- C32H32Br2N4Pd [P-1, No. 2]: r2SCAN+rVV10 average atomic basin volume of nitrogen from Bader analysis 12.3 Å^3, average atomic basin volume of hydrogen from Bader analysis 6.6 Å^3, average atomic basin volume of palladium from Bader analysis 21.7 Å^3, average atomic basin volume of carbon from Bader analysis 10.2 Å^3, average atomic basin volume of bromine from Bader analysis 36.2 Å^3
- Nb3Na2F9 [C2/m, No. 12]: r2SCAN average atomic basin volume of sodium from Bader analysis 9.7 Å^3, average atomic basin volume of niobium from Bader analysis 12.3 Å^3, average atomic basin volume of fluorine from Bader analysis 16.3 Å^3
- InZn3Ca [Cmme, No. 67]: r2SCAN average atomic basin volume of calcium from Bader analysis 15.1 Å^3, average atomic basin volume of zinc from Bader analysis 20.4 Å^3, average atomic basin volume of indium from Bader analysis 25.7 Å^3
- Ga3CoY3Si2 [P-62m, No. 189]: r2SCAN average atomic basin volume of yttrium from Bader analysis 15.3 Å^3, average atomic basin volume of cobalt from Bader analysis 16.6 Å^3, average atomic basin volume of gallium from Bader analysis 18.3 Å^3, average atomic basin volume of silicon from Bader analysis 24.9 Å^3
- CrAg3Br2F6 [P-1, No. 2]: r2SCAN+U average atomic basin volume of silver from Bader analysis 18.2 Å^3, average atomic basin volume of chromium from Bader analysis 6.6 Å^3, average atomic basin volume of bromine from Bader analysis 27.7 Å^3, average atomic basin volume of fluorine from Bader analysis 13.9 Å^3
- CrMg2N3 [Cmc21, No. 36]: r2SCAN average atomic basin volume of magnesium from Bader analysis 5.2 Å^3, average atomic basin volume of chromium from Bader analysis 7.9 Å^3, average atomic basin volume of nitrogen from Bader analysis 17.3 Å^3
- C12H12N2O3S [P-1, No. 2]: r2SCAN+rVV10 average atomic basin volume of carbon from Bader analysis 9.6 Å^3, average atomic basin volume of hydrogen from Bader analysis 6.3 Å^3, average atomic basin volume of oxygen from Bader analysis 15.4 Å^3, average atomic basin volume of nitrogen from Bader analysis 11.4 Å^3, average atomic basin volume of sulfur from Bader analysis 25.6 Å^3
- Pt4Mg3Sc [Pmma, No. 51]: r2SCAN average atomic basin volume of scandium from Bader analysis 9.6 Å^3, average atomic basin volume of magnesium from Bader analysis 5.2 Å^3, average atomic basin volume of platinum from Bader analysis 25.9 Å^3
- PdAg2Br8 [C2/m, No. 12]: r2SCAN+rVV10 average atomic basin volume of silver from Bader analysis 20.0 Å^3, average atomic basin volume of palladium from Bader analysis 14.2 Å^3, average atomic basin volume of bromine from Bader analysis 34.0 Å^3
- MgY2GeO6 [R-3, No. 148]: r2SCAN average atomic basin volume of yttrium from Bader analysis 12.5 Å^3, average atomic basin volume of magnesium from Bader analysis 4.3 Å^3, average atomic basin volume of germanium from Bader analysis 5.8 Å^3, average atomic basin volume of oxygen from Bader analysis 12.4 Å^3
- Al5Pd4Hf [P4/mmm, No. 123]: r2SCAN average atomic basin volume of hafnium from Bader analysis 17.9 Å^3, average atomic basin volume of palladium from Bader analysis 22.0 Å^3, average atomic basin volume of aluminum from Bader analysis 8.9 Å^3
- CsK3ZnSb2 [P63/mmc]: r2SCAN+rVV10 average atomic basin volume of cesium from Bader analysis 44.5 Å^3, average atomic basin volume of potassium from Bader analysis 25.6 Å^3, average atomic basin volume of zinc from Bader analysis 29.2 Å^3, average atomic basin volume of antimony from Bader analysis 63.9 Å^3
- Mg2Na2O3 [P21/c, No. 14]: r2SCAN average atomic basin volume of sodium from Bader analysis 9.0 Å^3, average atomic basin volume of magnesium from Bader analysis 5.1 Å^3, average atomic basin volume of oxygen from Bader analysis 20.6 Å^3
- CaZn4Ga3 [P4/mmm]: r2SCAN average atomic basin volume of calcium from Bader analysis 14.4 Å^3, average atomic basin volume of zinc from Bader analysis 17.3 Å^3, average atomic basin volume of gallium from Bader analysis 20.6 Å^3
- UC10O2N2H10Cl4 [P-1, No. 2]: r2SCAN+rVV10 average atomic basin volume of nitrogen from Bader analysis 13.9 Å^3, average atomic basin volume of hydrogen from Bader analysis 4.7 Å^3, average atomic basin volume of uranium from Bader analysis 16.1 Å^3, average atomic basin volume of carbon from Bader analysis 10.5 Å^3, average atomic basin volume of oxygen from Bader analysis 17.4 Å^3, average atomic basin volume of chlorine from Bader analysis 33.1 Å^3
- WO8P2 [C2/m, No. 12]: r2SCAN+rVV10 average atomic basin volume of tungsten from Bader analysis 8.8 Å^3, average atomic basin volume of phosphorus from Bader analysis 2.8 Å^3, average atomic basin volume of oxygen from Bader analysis 14.8 Å^3
- Ba2Pt2GaSn3 [Cm]: r2SCAN average atomic basin volume of barium from Bader analysis 28.2 Å^3, average atomic basin volume of platinum from Bader analysis 26.7 Å^3, average atomic basin volume of gallium from Bader analysis 20.7 Å^3, average atomic basin volume of tin from Bader analysis 27.4 Å^3
- PbH2F14As2 [P-1, No. 2]: r2SCAN+rVV10 average atomic basin volume of lead from Bader analysis 20.3 Å^3, average atomic basin volume of arsenic from Bader analysis 5.1 Å^3, average atomic basin volume of hydrogen from Bader analysis 1.0 Å^3, average atomic basin volume of fluorine from Bader analysis 14.6 Å^3
- Ti2PtZn2 [I4/mmm]: r2SCAN average atomic basin volume of titanium from Bader analysis 10.9 Å^3, average atomic basin volume of platinum from Bader analysis 21.2 Å^3, average atomic basin volume of zinc from Bader analysis 16.2 Å^3
- Ag4Sb [I4/m, No. 87]: r2SCAN average atomic basin volume of silver from Bader analysis 18.0 Å^3, average atomic basin volume of antimony from Bader analysis 23.0 Å^3
- CrCuF5 [C2/c, No. 15]: r2SCAN+U average atomic basin volume of copper from Bader analysis 9.0 Å^3, average atomic basin volume of chromium from Bader analysis 7.5 Å^3, average atomic basin volume of fluorine from Bader analysis 13.6 Å^3
- BaLa3Au4 [Pm]: r2SCAN average atomic basin volume of barium from Bader analysis 27.1 Å^3, average atomic basin volume of lanthanum from Bader analysis 24.5 Å^3, average atomic basin volume of gold from Bader analysis 32.4 Å^3
- Be2KH5 [C2, No. 5]: r2SCAN average atomic basin volume of potassium from Bader analysis 20.9 Å^3, average atomic basin volume of beryllium from Bader analysis 2.1 Å^3, average atomic basin volume of hydrogen from Bader analysis 12.5 Å^3
- SnCa2Se4 [Pbam, No. 55]: r2SCAN+rVV10 average atomic basin volume of calcium from Bader analysis 14.1 Å^3, average atomic basin volume of tin from Bader analysis 17.2 Å^3, average atomic basin volume of selenium from Bader analysis 33.9 Å^3
- AgMgUS4 [Imma]: r2SCAN average atomic basin volume of silver from Bader analysis 22.1 Å^3, average atomic basin volume of magnesium from Bader analysis 5.7 Å^3, average atomic basin volume of uranium from Bader analysis 18.5 Å^3, average atomic basin volume of sulfur from Bader analysis 28.6 Å^3
- C6H4BF3O2 [P-1, No. 2]: r2SCAN+rVV10 average atomic basin volume of carbon from Bader analysis 9.6 Å^3, average atomic basin volume of hydrogen from Bader analysis 3.9 Å^3, average atomic basin volume of boron from Bader analysis 2.1 Å^3, average atomic basin volume of oxygen from Bader analysis 18.6 Å^3, average atomic basin volume of fluorine from Bader analysis 14.9 Å^3
- GaNiCaSi [R3m, No. 160]: r2SCAN average atomic basin volume of calcium from Bader analysis 14.6 Å^3, average atomic basin volume of nickel from Bader analysis 17.3 Å^3, average atomic basin volume of gallium from Bader analysis 22.0 Å^3, average atomic basin volume of silicon from Bader analysis 19.7 Å^3
- In2ZnPt2NiZr3 [Amm2, No. 38]: r2SCAN average atomic basin volume of zirconium from Bader analysis 14.1 Å^3, average atomic basin volume of nickel from Bader analysis 15.8 Å^3, average atomic basin volume of platinum from Bader analysis 25.1 Å^3, average atomic basin volume of zinc from Bader analysis 14.9 Å^3, average atomic basin volume of indium from Bader analysis 19.9 Å^3
- GaRh3La2Ge4 [P-4m2, No. 115]: r2SCAN average atomic basin volume of lanthanum from Bader analysis 21.2 Å^3, average atomic basin volume of rhodium from Bader analysis 20.4 Å^3, average atomic basin volume of gallium from Bader analysis 16.6 Å^3, average atomic basin volume of germanium from Bader analysis 17.5 Å^3
- GaCu2Ni2 [C2/m, No. 12]: r2SCAN average atomic basin volume of nickel from Bader analysis 11.5 Å^3, average atomic basin volume of copper from Bader analysis 11.2 Å^3, average atomic basin volume of gallium from Bader analysis 11.7 Å^3
- Ba4Ge5Si2 [P2/m, No. 10]: r2SCAN average atomic basin volume of barium from Bader analysis 28.3 Å^3, average atomic basin volume of germanium from Bader analysis 29.3 Å^3, average atomic basin volume of silicon from Bader analysis 25.5 Å^3
- LiSrFeF6 [P21/c]: r2SCAN+U average atomic basin volume of lithium from Bader analysis 2.9 Å^3, average atomic basin volume of strontium from Bader analysis 16.7 Å^3, average atomic basin volume of iron from Bader analysis 7.3 Å^3, average atomic basin volume of fluorine from Bader analysis 15.1 Å^3